Simulation summary

We ran r2SCAN on In₃O₂ (R-3m, no. 166) (spin-orbit: if heavy) and found that its ω_log (r2SCAN, with any SOC correction) is 8.9 meV, its clean-limit London penetration depth (r2SCAN, with any spin-orbit correction) is 41 nm, its intrinsic coherence length ξ0 (r²SCAN, SOC-corrected where applicable) is 695 nm, its spread of the SC gap Δ(k) over the FS (r2SCAN, incl. any SOC correction) is 121 % and its λ⟨ω²⟩ (r2SCAN, with any SOC correction) is 156 meV². When TiNb₄O₅ (P4/mmm, no. 123) (spin-orbit: if heavy) is calculated with r2SCAN, the ω_log (r2SCAN, with any SOC correction) is 26.5 meV, the clean-limit London penetration depth (r2SCAN, with any spin-orbit correction) is 61 nm, the intrinsic coherence length ξ0 (r²SCAN, SOC-corrected where applicable) is 598 nm, the spread of the SC gap Δ(k) over the FS (r2SCAN, incl. any SOC correction) is 104 % and the λ⟨ω²⟩ (r2SCAN, with any SOC correction) is 415 meV². We ran r2SCAN on NaC₆ (Immm, no. 71) (spin-orbit: if heavy) and found that its ω_log (r2SCAN, with any SOC correction) is 63.9 meV, its clean-limit London penetration depth (r2SCAN, with any spin-orbit correction) is 50 nm, its intrinsic coherence length ξ0 (r²SCAN, SOC-corrected where applicable) is 19 nm, its spread of the SC gap Δ(k) over the FS (r2SCAN, incl. any SOC correction) is 67 % and its λ⟨ω²⟩ (r2SCAN, with any SOC correction) is 8485 meV². We ran r2SCAN on LiScRhH₆ (F-43m, no. 216) (spin-orbit: if heavy) and found that its ω_log (r2SCAN, with any SOC correction) is 45.9 meV, its clean-limit London penetration depth (r2SCAN, with any spin-orbit correction) is 78 nm, its intrinsic coherence length ξ0 (r²SCAN, SOC-corrected where applicable) is 167 nm, its spread of the SC gap Δ(k) over the FS (r2SCAN, incl. any SOC correction) is 25 % and its λ⟨ω²⟩ (r2SCAN, with any SOC correction) is 3729 meV². We ran r2SCAN on TiV₂C₃ (P2₁/m, no. 11) (spin-orbit: if heavy) and found that its ω_log (r2SCAN, with any SOC correction) is 34.2 meV, its clean-limit London penetration depth (r2SCAN, with any spin-orbit correction) is 58 nm, its intrinsic coherence length ξ0 (r²SCAN, SOC-corrected where applicable) is 42 nm, its spread of the SC gap Δ(k) over the FS (r2SCAN, incl. any SOC correction) is 52 % and its λ⟨ω²⟩ (r2SCAN, with any SOC correction) is 1296 meV². We ran r2SCAN on LaRuRh₂Si₂ (Imma, no. 74) (spin-orbit: if heavy) and found that its ω_log (r2SCAN, with any SOC correction) is 14.1 meV, its clean-limit London penetration depth (r2SCAN, with any spin-orbit correction) is 74 nm, its intrinsic coherence length ξ0 (r²SCAN, SOC-corrected where applicable) is 1056 nm and its λ⟨ω²⟩ (r2SCAN, with any SOC correction) is 199 meV². We ran r2SCAN on TcRuSi (I4mm, no. 107) (spin-orbit: if heavy) and found that its ω_log (r2SCAN, with any SOC correction) is 20.9 meV, its clean-limit London penetration depth (r2SCAN, with any spin-orbit correction) is 41 nm, its intrinsic coherence length ξ0 (r²SCAN, SOC-corrected where applicable) is 64 nm, its spread of the SC gap Δ(k) over the FS (r2SCAN, incl. any SOC correction) is 55 % and its λ⟨ω²⟩ (r2SCAN, with any SOC correction) is 391 meV². When Li₂MgB₄ (R-3m, no. 166) (spin-orbit: if heavy) is calculated with r2SCAN, the ω_log (r2SCAN, with any SOC correction) is 59.2 meV, the clean-limit London penetration depth (r2SCAN, with any spin-orbit correction) is 50 nm, the intrinsic coherence length ξ0 (r²SCAN, SOC-corrected where applicable) is 70 nm, the spread of the SC gap Δ(k) over the FS (r2SCAN, incl. any SOC correction) is 197 % and the λ⟨ω²⟩ (r2SCAN, with any SOC correction) is 2535 meV². When Li2Pd2H3 (P4/mmm) (spin-orbit: if heavy) is calculated with r2SCAN, the ω_log (r2SCAN, with any SOC correction) is 35.4 meV, the clean-limit London penetration depth (r2SCAN, with any spin-orbit correction) is 50 nm, the intrinsic coherence length ξ0 (r²SCAN, SOC-corrected where applicable) is 96 nm, the spread of the SC gap Δ(k) over the FS (r2SCAN, incl. any SOC correction) is 108 % and the λ⟨ω²⟩ (r2SCAN, with any SOC correction) is 2192 meV². When SrSi₂ (P-3m1, no. 164) (spin-orbit: if heavy) is calculated with r2SCAN, the ω_log (r2SCAN, with any SOC correction) is 22.1 meV and the λ⟨ω²⟩ (r2SCAN, with any SOC correction) is 187 meV². When Zr2Nb2Zn (I4/mmm) (spin-orbit: if heavy) is calculated with r2SCAN, the ω_log (r2SCAN, with any SOC correction) is 14.7 meV, the clean-limit London penetration depth (r2SCAN, with any spin-orbit correction) is 58 nm, the intrinsic coherence length ξ0 (r²SCAN, SOC-corrected where applicable) is 25 nm, the spread of the SC gap Δ(k) over the FS (r2SCAN, incl. any SOC correction) is 38 %, the λ⟨ω²⟩ (r2SCAN, with any SOC correction) is 282 meV² and the Jd (clean limit) is 120 MA/cm². When LiMg5B10C2 (Amm2) (spin-orbit: if heavy) is calculated with r2SCAN, the ω_log (r2SCAN, with any SOC correction) is 67.4 meV, the clean-limit London penetration depth (r2SCAN, with any spin-orbit correction) is 46 nm, the intrinsic coherence length ξ0 (r²SCAN, SOC-corrected where applicable) is 659 nm, the spread of the SC gap Δ(k) over the FS (r2SCAN, incl. any SOC correction) is 172 % and the λ⟨ω²⟩ (r2SCAN, with any SOC correction) is 2320 meV². We ran r2SCAN on YNb5C6 (C2/m) (spin-orbit: if heavy) and found that its ω_log (r2SCAN, with any SOC correction) is 23.5 meV, its clean-limit London penetration depth (r2SCAN, with any spin-orbit correction) is 54 nm, its intrinsic coherence length ξ0 (r²SCAN, SOC-corrected where applicable) is 36 nm, its spread of the SC gap Δ(k) over the FS (r2SCAN, incl. any SOC correction) is 20 % and its λ⟨ω²⟩ (r2SCAN, with any SOC correction) is 1233 meV². When Y₃InN₂ (P6₃/mmc, no. 194) (spin-orbit: if heavy) is calculated with r2SCAN, the ω_log (r2SCAN, with any SOC correction) is 10.8 meV, the clean-limit London penetration depth (r2SCAN, with any spin-orbit correction) is 63 nm, the intrinsic coherence length ξ0 (r²SCAN, SOC-corrected where applicable) is 458 nm, the spread of the SC gap Δ(k) over the FS (r2SCAN, incl. any SOC correction) is 239 % and the λ⟨ω²⟩ (r2SCAN, with any SOC correction) is 253 meV². We ran r2SCAN on LiAgGe (P63/mmc) (spin-orbit: if heavy) and found that its ω_log (r2SCAN, with any SOC correction) is 7.1 meV, its clean-limit London penetration depth (r2SCAN, with any spin-orbit correction) is 42 nm, its intrinsic coherence length ξ0 (r²SCAN, SOC-corrected where applicable) is 201 nm, its spread of the SC gap Δ(k) over the FS (r2SCAN, incl. any SOC correction) is 55 % and its λ⟨ω²⟩ (r2SCAN, with any SOC correction) is 124 meV². When ScNb₅C₆ (P4/mmm, no. 123) (spin-orbit: if heavy) is calculated with r2SCAN, the ω_log (r2SCAN, with any SOC correction) is 24.5 meV, the λL (clean limit) is 45 nm, the intrinsic coherence length ξ0 (r²SCAN, SOC-corrected where applicable) is 33 nm, the spread of the SC gap Δ(k) over the FS (r2SCAN, incl. any SOC correction) is 39 % and the λ⟨ω²⟩ (r2SCAN, with any SOC correction) is 1324 meV². We ran r2SCAN on CaC₆ (P6/mmm, no. 191) (spin-orbit: if heavy) and found that its ω_log (r2SCAN, with any SOC correction) is 25.6 meV, its clean-limit London penetration depth (r2SCAN, with any spin-orbit correction) is 47 nm, its intrinsic coherence length ξ0 (r²SCAN, SOC-corrected where applicable) is 27 nm, its spread of the SC gap Δ(k) over the FS (r2SCAN, incl. any SOC correction) is 46 % and its λ⟨ω²⟩ (r2SCAN, with any SOC correction) is 4674 meV². We ran r2SCAN on LiBe₆ (R-3, no. 148) (spin-orbit: if heavy) and found that its ω_log (r2SCAN, with any SOC correction) is 41.8 meV, its clean-limit London penetration depth (r2SCAN, with any spin-orbit correction) is 32 nm, its intrinsic coherence length ξ0 (r²SCAN, SOC-corrected where applicable) is 2233 nm and its λ⟨ω²⟩ (r2SCAN, with any SOC correction) is 1105 meV². We ran r2SCAN on Fe₇Ru₂Si₉ (P-3m1, no. 164) (spin-orbit: if heavy) and found that its ω_log (r2SCAN, with any SOC correction) is 19.1 meV and its twice the first moment of the Eliashberg function α²F(ω) is 67 meV². When Fe₄RuSi₅ (Pmma, no. 51) (spin-orbit: if heavy) is calculated with r2SCAN, the ω_log (r2SCAN, with any SOC correction) is 19.3 meV and the λ⟨ω²⟩ (r2SCAN, with any SOC correction) is 56 meV². We ran r2SCAN on V3Mo3C5 (Cm) (spin-orbit: if heavy) and found that its ω_log (r2SCAN, with any SOC correction) is 30.7 meV, its clean-limit London penetration depth (r2SCAN, with any spin-orbit correction) is 77 nm, its intrinsic coherence length ξ0 (r²SCAN, SOC-corrected where applicable) is 122 nm, its spread of the SC gap Δ(k) over the FS (r2SCAN, incl. any SOC correction) is 50 % and its λ⟨ω²⟩ (r2SCAN, with any SOC correction) is 890 meV². When MoB4 (R-3m) (spin-orbit: if heavy) is calculated with r2SCAN, the ω_log (r2SCAN, with any SOC correction) is 39.8 meV and the λ⟨ω²⟩ (r2SCAN, with any SOC correction) is 929 meV². We ran r2SCAN on BaMg₃Zn₂ (P6/mmm, no. 191) (spin-orbit: if heavy) and found that its ω_log (r2SCAN, with any SOC correction) is 10.4 meV, its clean-limit London penetration depth (r2SCAN, with any spin-orbit correction) is 47 nm, its intrinsic coherence length ξ0 (r²SCAN, SOC-corrected where applicable) is 545 nm, its spread of the SC gap Δ(k) over the FS (r2SCAN, incl. any SOC correction) is 45 %, its λ⟨ω²⟩ (r2SCAN, with any SOC correction) is 113 meV² and its Jd (clean limit) is 8 MA/cm². We ran r2SCAN on ZrNbCN (P4/mmm, no. 123) (spin-orbit: if heavy) and found that its ω_log (r2SCAN, with any SOC correction) is 23.9 meV, its λL (clean limit) is 38 nm, its intrinsic coherence length ξ0 (r²SCAN, SOC-corrected where applicable) is 33 nm, its spread of the SC gap Δ(k) over the FS (r2SCAN, incl. any SOC correction) is 38 % and its λ⟨ω²⟩ (r2SCAN, with any SOC correction) is 1344 meV².